Nb migration by the vacancy mechanism in TaB2 (P6/mmm) (on Ta's site, paired with a vacancy of Ta) was studied in PBEsol on r2SCAN geometries (remark: the same calculation in r2SCAN missed its lab check), where its activation energy for diffusion with a frozen-in vacancy concentration equals 6.44 eV.

Li diffusion by exchange with a vacancy in cubic OsAl (Pm-3m, #221) (on Os's site, paired with a vacancy of Os) was studied in optB86b-vdW on r2SCAN geometries (remark: the same calculation in r2SCAN missed its lab check; an upper bound), where its activation energy for diffusion with a frozen-in vacancy concentration equals 2.57 eV.